Computed values

We ran HSE06 hybrid DFT on a neutral vacant yttrium site (next to 3 In, 3 Sn and 2 Y) in Y10In3Sn3 (P-62m) (periodic cell with 32 atoms) and found that its mean density of states in a window of roughly ±0.4 eV centred on E_F is 0.658 states/eV per atom.

When Zr3Nb2Ge3 (P6_3/mcm) is calculated with optB86b-vdW, the mean density of states in a window of roughly ±0.4 eV centred on E_F is 0.605 states/eV per atom.

When Zn substituting for Pd (12-fold site) in Pd5InGe (P4/mmm) (1 in 20) is calculated with DFT (PBEsol), the mean density of states in a window of roughly ±0.4 eV centred on E_F is 0.248 states/eV per atom.

When tungsten-site lead in WAl12 (Im-3) (substituted fraction x = 1/4) is calculated with r²SCAN+SOC, the mean density of states in a window of roughly ±0.4 eV centred on E_F is 0.293 states/eV per atom.

We ran DFT-LDA on indium-site mercury in Y5Ag2In (I4/mcm) (substituted fraction x = 1/4) and found that its mean density of states in a window of roughly ±0.4 eV centred on E_F is 1.302 states/eV per atom.

When aluminum-site germanium in TiCu2Al (Fm-3m) (substituted fraction x = 1/8) is calculated with r²SCAN+SOC, the mean density of states in a window of roughly ±0.4 eV centred on E_F is 0.438 states/eV per atom.

When P substituting for C (site 1 of 3) in Ta4Nb2C3 (P3m1) (1 in 12) is calculated with optB86b-vdW, the mean density of states in a window of roughly ±0.4 eV centred on E_F is 0.378 states/eV per atom.

We ran AM05 on silicon-site germanium in CaNi3Si2 (P6/mmm) (substituted fraction x = 1/12) and found that its mean density of states in a window of roughly ±0.4 eV centred on E_F is 0.561 states/eV per atom.

We ran r2SCAN meta-GGA on Eu substituting for Ba in Ba3Au4Al4 (I-42m) (1 in 9) and found that its mean density of states in a window of roughly ±0.4 eV centred on E_F is 0.739 states/eV per atom, its spin polarization P close to the Fermi level is 16.51 %, its total spin magnetic moment of the cell is 8.675 μB and its largest local magnetic moment (spin contribution) is 6.567 μB.

When iron-site indium (10-fold site) in Fe2Te (P-3m1) (substituted fraction x = 1/16) is calculated with BEEF-vdW, the mean density of states in a window of roughly ±0.4 eV centred on E_F is 0.881 states/eV per atom, the spin polarization P close to the Fermi level is -24.59 %, the total spin magnetic moment of the cell is 35.97 μB and the largest local magnetic moment (spin contribution) is 2.678 μB.

When Co2HfSi2 (I4/mmm) is calculated with SCAN, the mean density of states in a window of roughly ±0.4 eV centred on E_F is 0.455 states/eV per atom.

We ran r2SCAN meta-GGA on a neutral ruthenium-on-vanadium antisite in VRuCoPt (Pmmm) (periodic cell with 32 atoms) and found that its mean density of states in a window of roughly ±0.4 eV centred on E_F is 0.878 states/eV per atom.